## monoclinic Al7N8Sc (space group Cm, no. 8), Pb dopant on a Sc site (Pb_Sc), ordered alloy
DFT-r2SCAN results
Bader charge of the Pb atom in charge state +1: 1.60 e
Bader charge of the Pb atom in charge state 0: 1.23 e
Bader charge of the Pb atom in charge state -1: 0.92 e